Co5Cu [Pm]; r²SCAN; R(589 nm) 67.54 %; n(589 nm) 3.135; k (589 nm) 4.641; n(193 nm) 1.230; k (193 nm) 1.603
YNiGe [Pnma], neutral B interstitial (B(i)), cell size N_atoms = 24; LDA; electronic DOS in a window of about ±0.4 eV centered on the Fermi energy 0.532 states/eV per atom
Ba2Pt6GaGe [R-3m], K at the Ba position (KBa), 1 out of 6; r2SCAN+SOC (remark: doubtful: it includes the strain energy of another functional's geometry); substitution energy 1.81 eV
K4H3Cl [Cmmm], neutral K vacancy (VK) (next to 1 Cl and 5 H), 48-atom simulation cell, with respect to the elemental phases; r²SCAN; formation enthalpy 3.46 eV
BaPb3Ca4Te8 [I4/mmm]; WC (remark: doubtful); hole conductivity effective mass (directional harmonic mean) 0.161 m0
cubic barium tin oxide [Pm-3m], neutral Ba self-interstitial (Ba(i)), 40-atom simulation cell, with respect to the elemental phases; GGA-PBEsol; formation enthalpy 8.39 eV
Mg4YCu2 [R-3m], neutral Y-on-Mg antisite (4-fold site), 28-atom cell; HSE; electronic DOS in a window of about ±0.4 eV centered on the Fermi energy 0.391 states/eV per atom
silver aluminum disulfide (AgAlS2) [P3m1], Mo at the Ag position (MoAg), 1 out of 9; GGA-PBEsol; calculated largest gap near EF 0.248 eV; calculated HOMO-LUMO energy gap ΔEHL 0.248 eV [lab value: undoped AgAlS2 (chalcopyrite, I-42d): band gap = 3.13 eV]